Computed values

formula; space group; system; method; remark; result
beta-Si3N4; P63/m; interstitial Pt, neutral, 1e20 defects/cm³, averaged over directions; PBEsol (partly with r²SCAN force constants) + T-matrix and Boltzmann transport; "the same calculation in r2SCAN missed its lab check; may not be converged in the phonon mesh; the change in the bonds probably reaches beyond the atoms calculated; this method makes the pure crystal's conductivity far too high"; lattice thermal conductivity κ_L at 300 K with the defect modeled as a massless force-constant perturbation 103 W/(m·K)
c-Si; -; boron interstitial, charge -1, no free-carrier scattering; r²SCAN + T-matrix and Boltzmann transport; "this method missed its lab check on dopants that give free carriers; rough, as it's largely extrapolated to long waves; rough, as its electronic state depends on the k-points"; κ_ph (T = 300 K, n_def = 1 × 10²¹ cm⁻³) 26.0 W/(m·K)
cubic diamond (C); -; magnesium interstitial, charge -2, no free-carrier scattering; r²SCAN + T-matrix and Boltzmann transport; this method missed its lab check on dopants that give free carriers; "κ_ph (T = 300 K, n_def = 1 × 10¹⁷ cm⁻³) 2310 W/(m·K); κ_lat(300 K) at a defect concentration of 1×10¹⁸ cm⁻³ 2090 W/(m·K); 300 K lattice thermal conductivity at a defect density of 1E19 cm-3 1240 W/(m·K); phononic thermal conductivity at 300 K with 1 × 10²⁰ defects per cubic centimeter 453 W/(m·K)"
ZnInGaO4; R3m; tin incorporated on the gallium sublattice, ordered model, charge +1, no free-carrier scattering, 1e20 defects/cm³; PBEsol (partly with r²SCAN force constants) + T-matrix and Boltzmann transport; "the same calculation in r2SCAN missed its lab check on dopants that give free carriers; the defect's scattering is probably a little low; the real, disordered material conducts heat much less well"; c-axis lattice thermal conductivity κ_L at 300 K 16.1 W/(m·K)
3C-SiC; F-43m; Re on C's site, charge +1, 2 unpaired electrons, Re relaxed off the site, no free-carrier scattering, 1e20 defects/cm³; r²SCAN + T-matrix and Boltzmann transport; "this method missed its lab check on dopants that give free carriers; the defect's scattering is probably a little low; leaves out scattering by the defect's spin or reorientation"; LTC at 300 K with the defect modelled solely by changes in interatomic force constants 267 W/(m·K)
BN; F-43m; hydrogen incorporated on the nitrogen sublattice, neutral, H relaxed off the site, 1e20 defects/cm³; r²SCAN + T-matrix and Boltzmann transport; this method missed its lab check; "lattice thermal conductivity κ_L at 300 K in the mass-only approximation for defect scattering 716 W/(m·K); LTC at 300 K with the defect modelled solely by changes in interatomic force constants 285 W/(m·K)"
argutite (GeO2); -; boron interstitial, charge +3, no free-carrier scattering, 1e20 defects/cm³; r²SCAN + T-matrix and Boltzmann transport; "this method missed its lab check on dopants that give free carriers; the defect's scattering is probably a little low"; "300 K lattice thermal conductivity k_⊥c 31.6 W/(m·K); c-axis lattice thermal conductivity κ_L at 300 K 48.0 W/(m·K)"
wurtzite AlN; P63mc; Ta on Al's site, charge +1, 1 unpaired electron, no free-carrier scattering, 1e20 defects/cm³, averaged over directions; HSE06 (partly with r²SCAN force constants) + T-matrix and Boltzmann transport; "the same calculation in r2SCAN missed its lab check on dopants that give free carriers; the defect's scattering is probably a little low; leaves out scattering by the defect's spin or reorientation; from a small supercell, whose images affect the defect strongly; the force constants are rough"; LTC at 300 K with the defect modelled solely by changes in interatomic force constants 157 W/(m·K)